Computed values

At the PBEsol on HSE06 geometries level, La on Zr's site next to N on O's site in ZrSiO4 [I41/amd] (charge 0, spin 1, about Cs symmetry, nucleus: Si with 3 O at 1.58 to 1.60 Å and 1 N at 1.79 Å, 1.79 Å from the atom with the most spin) (remark: the ground state is unsure) shows a N↑ − N↓ in the atom's Voronoi cell of 0.003 electrons.
At the PBEsol ΔSCF on r2SCAN geometries level, Hf on Ga's site next to Mg on Ga's site in β-Ga2O3 [C2/m] (charge 0, on the Ga site with 6 O at 1.94 to 2.07 Å, atom: Mg with 6 O at 1.99 to 2.19 Å, part of the defect) (remark: such values missed their lab check, which had only other elements; the frozen core may make Mg's shifts 10 to 20% too large) shows a Mg 2p XPS chemical shift vs. Mg on the Ga site (q = -1) of 0.53 eV.
At the GGA-PBEsol level, the band of the in-plane vibration of H bonded to three Mo (mixed with the up-and-down vibration of H bonded to three Mo; the higher in wavenumber of 2 such; one mode per cell) at the reacting site before the step C5H5* + H* → CpH (earlier: CpH dissociates at a bond to H) on pristine Mo(110) (1.1 nm² cell) (remark: such values missed their lab check in r2SCAN+rVV10) shows an ω_harm of 866 cm^-1.
According to r2SCAN ΔSCF on r2SCAN+rVV10 geometries, a surface O atom (bonded to H and Zn, and to Hf of the adsorbate; accepting an H bond from O; 0.1 Å above the adsorbate-free surface's top heavy atom) beside the adsorbed product of the step O-H* + Hf(NMe2)4 → O-Hf(NMe2)3* + HNMe2 on hydroxylated wurtzite ZnO(10-10) with 3.0 terminal OH, 3.0 bridging OH and 3.0 H₂O per nm² (coverage 0.75 per nm²) (remark: its lab check passed, but had no case like this; the product may have lower forms) has a binding energy Eb of the oxygen 1s level with respect to the vacuum level of the surface without adsorbates (calibrated to one measured line) of 536.64 eV, an O 1s relative binding energy (substrate line set to zero) of 1.69 eV, an initial-state part of BE(O 1s) − BE(substrate O 1s) of 0.56 eV and a relaxation contribution to the O 1s chemical shift with respect to the substrate peak of 1.13 eV.
At the r2SCAN+rVV10 level, a surface Ta atom (bonded to H and 5 N; 0.6 Å below the adsorbate-free surface's top heavy atom; one of 3 alike) beside intact adsorbed SiH3(NiPr2) on TaN(100) (cubic, clean, distorted) (coverage 0.65 per nm²) (remark: the thin slab distorts; the surface is metastable, as it has a lower form; at best metastable, as a reacted form is lower) shows a length of the Ta–H bond of 2.00 Å, a smallest bond length d(Ta–N) of 2.17 Å and a Ta-N bond length (max) of 2.36 Å.
At the RPBE//rev-vdW-DF2 level, splitting of Rh(PF₃)* into Rh* and PF₃* on Al/Rh-terminated RhAl(110) precovered by 4.0 Al(CH₃) per square nanometre (1.01 nm² cell) shows a transition-state energy relative to the adsorbed reactant of 1.08 eV, an activation energy of the reverse reaction from the separately adsorbed products of 1.25 eV and a coverage-induced shift of the transition-state energy from its clean-surface value, both relative to the gas phase of -0.92 eV.
At the r2SCAN on HSE06 geometries level, In on Hf's site next to Ta on Hf's site in monoclinic HfO2 [P21/c] (charge -1, spin 1/2, about C1 symmetry, nucleus: O with 1 Ta at 2.02 Å and 2 Hf at 2.07 to 2.12 Å, 2.02 Å from the atom with the most spin) shows a ¹⁷O NQCC of -1.41 MHz and a N↑ − N↓ in the atom's Voronoi cell of 0.028 electrons.
According to GGA-PBEsol, the band of the bend of OH bonded to two Al (mixed with the bend of OH bonded to two Al and Mo; the 2nd highest in wavenumber of 3 such; 5 modes per cell) at the reacting site after the step O-H* + O-MoF5* → (O)2MoF4* + HF (earlier: MoF6 binds at O-H and loses F as HF) on OH-terminated α-Al₂O₃(0001) with 15.3 bridging OH nm⁻² (1.4 nm² cell) (remark: not checked against measurements; the product may have lower forms) has a per-cell infrared absorption intensity for light polarized normal to the surface of 34 km/mol.
At the HSE06 on r2SCAN geometries level, an O atom (bonded to 1 In and 2 Zn; 3.82 Å from the defect) at interstitial H (charge +1; as a hydroxyl; nearest metals In at 2.5 Å, In at 2.5 Å, In at 2.8 Å, In at 3.0 Å and In at 3.3 Å) in amorphous oxide with a metal composition of In:Ga:Zn = 4:1:1 (remark: such values missed their lab check; a learned potential made the glass) shows a ¹⁷O NMR quadrupolar coupling parameter C_Q of 5.75 MHz.
According to rev-vdW-DF2 with HSE06 band edges, a substitutional silicon impurity at the oxygen site (Si_O) in orthorhombic ordered Mg₀.₅Zn₀.₅O [Pmc2₁] (an ordered alloy, on the 2a site with 2 Mg + 2 Zn neighbours at a mean 1.98 Å, with the pure elements as reservoirs) (remark: an unsure finite-size correction; not checked against measurements) has an E_form (EF at midgap) of 3.10 eV and a ground-state defect charge for EF − EV = Eg/2 of 4 e.
According to r²SCAN, Ga on Hf's site next to La on Hf's site in HfZrO4 [Pc] (polar orthorhombic phase, Hf and Zr in alternate (001) planes, charge -2, atom: O with 1 Ga at 1.91 Å, 1 Zr at 2.04 Å and 1 La at 2.30 Å, 1.9 Å from the defect) has a ground-state Bader charge of O of -1.31 e and a shift in the QTAIM atomic charge of O from its value in the defect-free crystal of 0.02 e.
At the r2SCAN ΔSCF level, the beryllium–fluorine complex (Be_Si–F_C) in 4H-SiC (4H polytype, charge +1, on the C site with 4 Si at 1.89 Å and the Si site with 4 C at 1.89 to 1.90 Å, atom: F with 2 Si at 1.91 to 1.92 Å, part of the defect) (remark: such values missed their lab check, which had only other elements) shows a F 1s XPS chemical shift vs. F on the C site (q = +1) of 0.27 eV, a F 1s BE shift due to initial-state effects, relative to the F-on-C defect at q = +1 of 0.51 eV and a core-hole screening contribution to the F 1s binding-energy shift with respect to substitutional F_C with charge +1 of -0.24 eV.
According to LC-ωPBE-D3(BJ)/SMD//B3LYP-D4, the process SiH₃(CH₃) + HF → SiH₂F(CH₃) + H₂ in the aqueous phase (undissociated molecules at 1 mol/L in pure water, no explicit solvent) (remark: checked against only a few measurements; the continuum hydrates HF too weakly) has a ΔrG(25 °C) of -97.0 kJ/mol.
According to HSE06 on r2SCAN geometries, an O atom (bonded to 2 In and 2 Zn at 2.08 to 2.20 Å) in amorphous In-Zn oxide (In:Zn = 1:2) (defect-free, quenched sample 6) (remark: such values missed their lab check; a learned potential made the glass) has a ¹⁷O NMR quadrupolar coupling parameter C_Q of -3.01 MHz.
At the RPBE//rev-vdW-DF2 level, Co(CH₂CHCH₂)(CO)₃* → Co(CH₂CHCH₂)(CO)₂* + CO* on Si-terminated CoSi₂(111) with 16.1 preadsorbed Si atoms/nm² (1.49 nm² cell) (remark: the barrier may be too high, as the path starts above the reactants' lowest state; only an estimate, as no saddle converged) shows a transition-state energy relative to the adsorbed reactant of 1.19 eV and an apparent activation energy relative to the gas-phase reactant of 1.14 eV.
At the PBEsol on r2SCAN geometries level, an extra Cr atom in amorphous InGaZnO4 (Fermi level at mid-gap) (remark: not checked against measurements; a learned potential made the glass; an electronic state is unsure) shows a thermodynamically stable charge state of 4 e.
At the HSE06 ΔSCF on r2SCAN+rVV10 geometries level, a surface O atom (bonded to 3 Mg, and to Mg of the adsorbate; level with the adsorbate-free surface's top heavy atom) beside the adsorbed product of the step O-Mg(C5H5)* + O3 → O-Mg(C5H5O3)* (earlier: MgCp2 binds at O-H and loses Cp as CpH) on hydroxylated MgO(111), with 13.1 bridging OH per nm² (coverage 1.09 per nm²) (remark: its lab check passed, but had no case like this; the product may have lower forms) shows a binding energy Eb of the oxygen 1s level with respect to the vacuum level of the surface without adsorbates (calibrated to one measured line) of 531.27 eV and an O 1s relative binding energy (substrate line set to zero) of -0.82 eV.
According to DD-PBE0 on HSE06 geometries, a substitutional technetium impurity at the silicon site (Tc_Si) in α-quartz SiO₂ (charge +1, spin 1, about C2 symmetry, nucleus: Tc with 4 O at 1.80 Å, part of the defect and with the most spin) (remark: not checked against measurements) has an e²qQ/h of ⁹⁹Tc of -12.9 MHz.
According to r2SCAN ΔSCF on HSE06 geometries, an N atom (bonded to 1 H at 1.01 Å and 2 Si at 1.70 to 1.74 Å; 5.1 Å from the defect's centre; 2.9 Å into the amorphous Si3N4 from the other interface) at an N vacancy (charge -3; 5.8 Å into the amorphous Si3N4 from the interface) in a stack of SiO₂/Si₃N₄ interface (remark: atoms' shifts narrowly missed their lab check; one small model of the interface; atoms move off their sites; a lower structure may be missing) has a change in the same atom's N 1s binding energy on introducing the defect of -0.67 eV.
According to r2SCAN+rVV10 on rescaled rev-vdW-DF2 geometries, diffusion of subsurface F toward the Sc-terminated ScSi(010) surface (axes c < a < b, 1.7 F atoms/nm², from its most stable site 2.15 to 4.3 Å deep to that up to 2.15 Å deep) (remark: not checked against measurements) has an Ea (overall, without ZPE) of 1.91 eV.
According to r2SCAN+rVV10//rev-vdW-DF2, the reaction Ti(CH3)Cl3* → Ti(CH2)Cl3* + H* on Al-terminated γ-TiAl(110) precovered with 8.8 CH3 per nm² (1.37 nm² cell) (remark: the same calculation in rev-vdW-DF2 missed its lab check on clean surfaces' barriers; the layer has a lower arrangement that the search missed; the surface itself rearranges; the search may have missed a lower arrangement of the layer; may include a further rebuilding of the surface; the layer is metastable; only an estimate, as no saddle converged; the slab's lower magnetic state isn't used) has a coverage-induced shift of the transition-state energy from its clean-surface value, both relative to the gas phase of 0.86 eV.
According to ωB97M(2) with measured sublimation enthalpies and rev-vdW-DF2's formation energy of the solid, the reaction TiCpCl3(g) + 3/2 Si2H6(g) → TiSi2(s) + CpH(g) + SiCl2(g) + 7/2 H2(g) + HCl(g) (remark: the same calculation in ωB97M-V missed its lab check) has a reaction enthalpy at 298 K of 2.09 eV.
According to r2SCAN with HSE06 band edges, a substitutional copper impurity at the gallium site (Cu_Ga) in cubic ordered Ga₀.₂₅Al₀.₇₅P [P-43m] (an ordered alloy) (remark: such peaks were too low in GaN; this method missed its lab check on levels) has a photoluminescence peak energy for radiative recombination of a valence-band hole with the defect in charge state -2 of 1.14 eV.
According to RPBE//r2SCAN+rVV10, the reaction Si2H6(g) → SiH3* + SiH3* (dissociative adsorption) at the two atoms of one dimer (bare As and bare As) on β phase of the c(4×4) reconstruction of clean AlAs(001) (the dimer is the middle one of its block, 1.28 nm² cell) (remark: r2SCAN+rVV10 missed its lab check on barriers; other bonds change too) has a reverse activation barrier Ea,r of 0.71 eV.
According to LAK on r2SCAN geometries, an In atom (bonded to 6 O; 3.71 Å from the defect) at an O vacancy holding one H (charge +1; as H on metal; the missing O was bonded to 3 In; nearest metals In at 2.0 Å, In at 2.3 Å, In at 2.4 Å, In at 3.1 Å and In at 3.2 Å) in amorphous ternary oxide containing indium and zinc in a mole ratio of 2 to 1 (remark: such values missed their lab check, which had only other elements; a learned potential made the glass; the structure isn't a minimum in HSE06) has a ¹¹⁵In quadrupole coupling C_Q (eQV_zz/h) of 167 MHz.
According to r2SCAN+rVV10, the band of the umbrella of CH3 bonded to three Ru (2 modes per cell) at the reacting site before the step AlMe2* → AlMe* + Me* (earlier: AlMe3 monomer dissociates at its bond to Me) on bare Ru(0001) (1.0 nm² cell) (remark: not checked against measurements; one Me had left the Al atom beforehand, which the equation doesn't show; other bonds also changed, which the equation doesn't show) has a per-cell infrared absorption intensity for light polarized normal to the surface of 22 km/mol.
According to r2SCAN+rVV10, the reaction O-H* + InMe3 → O-InMe2* + CH4 (first ligand exchange) on (0001) surface of β-Si₃N₄ covered with OH (6.0 nm⁻²) and NH (6.0 nm⁻²) (1.50 nm² cell) has a TS bond length of the new H-C bond of 1.51 Å, a TS bond length of the new In-O bond of 2.38 Å, a TS bond length of the scissile O-H bond of 1.15 Å, a TS bond length of the scissile In-C bond of 2.37 Å and a lower bound on the magnitude of the TS imaginary frequency of 893 cm^-1.
According to RPBE//rev-vdW-DF2, the reaction AlCl₄* → AlCl₃* + Cl* on Al-terminated D023-ZrAl₃(110) (remark: no saddle was found on the path) has a proposed-path barrier height above the adsorbed initial state of 0.00 eV.
At the r2SCAN+rVV10//rev-vdW-DF2 level, the loss of one H atom from adsorbed CCHCH₂O to the Pt(111) surface, leaving CCHCHO* and H* (remark: the same calculation in rev-vdW-DF2 missed its lab check) shows a transition-state energy relative to the adsorbed reactant of 0.46 eV.
According to HSE, K on Y's site in rhombohedral YOF [R-3m] (with the pure elements as reservoirs) (remark: a hybrid suits this metal reservoir poorly; not checked against measurements) has an E_form (EF at midgap) of 6.50 eV, a ground-state defect charge for EF − EV = Eg/2 of -2 e, a charge-state +1 formation energy (EF at the VB maximum) of 8.46 eV, a charge-state 0 formation energy (EF at the VB maximum) of 9.99 eV, a charge-state -1 formation energy (EF at the VB maximum) of 11.53 eV and a charge-state -2 formation energy (EF at the VB maximum) of 13.14 eV.
At the RPBE//rev-vdW-DF2 level, the elementary step SiH₃Cl* → SiH₂Cl* + H* on the Si termination of NiSi₂(111) at 9.5 nm⁻² Cl precoverage (1.15 nm² cell) (remark: the surface itself rearranges; the layer rearranges into a higher form than its reference, and a lower one may exist; it binds differently on the clean surface) shows a coverage-induced shift of the transition-state energy from its clean-surface value, both relative to the gas phase of 2.10 eV.
At the transition-state theory on r2SCAN+rVV10 level, a single Ta adatom at an A step (with a square microfacet) of Re(0001) (remark: this method missed its lab check on barriers) shows a jump rate per path over the step edge to the lower terrace at 25 °C of 4.2e-07 s⁻¹, a jump rate per path over the step edge to the lower terrace at 100 °C of 0.0024 s⁻¹, a jump rate per path over the step edge to the lower terrace at 250 °C of 47 s⁻¹ and a jump rate per path over the step edge to the lower terrace at 400 °C of 11000 s⁻¹.